Cu6AgGa (space group P-6m2) by DFT (r2SCAN) -> DOS(EF) 0.24 per eV per atom
tetragonal AuGa₂Ir₂ (space group P4/mbm) by DFT (r2SCAN) -> DOS(EF) 0.41 per eV per atom
orthorhombic Ca₃Ga₂Pd₃ (space group Cmcm) by DFT (r2SCAN) -> DOS(EF) 0.51 per eV per atom
monoclinic La₆MgZn₃ (space group P2₁/m) by DFT (r2SCAN) -> DOS(EF) 0.94 per eV per atom
Y3InGe2 (space group Pnma) by DFT (r2SCAN) -> DOS(EF) 0.40 per eV per atom
La2MgZn6 (space group P-3m1) by DFT (r2SCAN) -> DOS(EF) 0.67 per eV per atom
Ce4CO3 (space group R-3m) by DFT (r2SCAN) -> DOS(EF) 0.65 per eV per atom
monoclinic B₆Fe₃Sm₄ (space group C2/m) by DFT (r2SCAN) -> DOS(EF) 0.27 per eV per atom
tetragonal CoGeRh₄Zn₂ (space group P4/mmm) by DFT (r2SCAN) -> DOS(EF) 0.25 per eV per atom
monoclinic Pd₃S₁₆Ta₄ (space group C2/m) by r2SCAN+rVV10 -> DOS(EF) 0.11 per eV per atom
orthorhombic Ge₃La₂Si (space group Pmm2) by DFT (r2SCAN) -> DOS(EF) 0.54 per eV per atom
tetragonal Ca₂Ge₃Ir₄Sn (space group P4̄m2) by DFT (r2SCAN) -> DOS(EF) 0.40 per eV per atom
orthorhombic AlTi₆Zn₅ (space group Cmmm) by DFT (r2SCAN) -> DOS(EF) 0.61 per eV per atom
Y2RuPd (space group P4/mmm) by DFT (r2SCAN) -> DOS(EF) 0.34 per eV per atom
FeRu (space group P4/mmm) by DFT (r2SCAN) -> DOS(EF) 0.72 per eV per atom
orthorhombic AgBa₆In₅ (space group Cmmm) by DFT (r2SCAN) -> DOS(EF) 0.68 per eV per atom
hexagonal Al₃AuCa₃Si₂ (space group P6̄2m) by DFT (r2SCAN) -> DOS(EF) 0.13 per eV per atom
orthorhombic Au₅In (space group Cmmm) by DFT (r2SCAN) -> DOS(EF) 0.29 per eV per atom
orthorhombic Co₂In₂Zr₃ (space group Cmmm) by DFT (r2SCAN) -> DOS(EF) 0.42 per eV per atom
ScAgGa4 (space group Immm) by DFT (r2SCAN) -> DOS(EF) 0.32 per eV per atom
orthorhombic AsGaLa₂ (space group Cmcm) by r2SCAN+rVV10 -> DOS(EF) 0.53 per eV per atom
LaTc4Ge2 (space group Cmmm) by DFT (r2SCAN) -> DOS(EF) 0.52 per eV per atom
tetragonal Ag₃Al₄Ba₂Ga (space group P4̄m2) by DFT (r2SCAN) -> DOS(EF) 0.53 per eV per atom
orthorhombic Am₂N₄U (space group Pbam) by DFT (r2SCAN) -> DOS(EF) 0.96 per eV per atom